r²SCAN gives Zn3WN4 [I-42m] an average atomic basin volume of zinc from Bader analysis of 10.6 Å³, an average atomic basin volume of tungsten from Bader analysis of 11.6 Å³ and an average atomic basin volume of nitrogen from Bader analysis of 13.4 Å³.
r²SCAN predicts that RuNiFeTa [Pmmm, #47] has an average atomic basin volume of tantalum from Bader analysis of 12.8 Å³, an average atomic basin volume of iron from Bader analysis of 11.5 Å³, an average atomic basin volume of nickel from Bader analysis of 12.5 Å³ and an average atomic basin volume of ruthenium from Bader analysis of 16.4 Å³.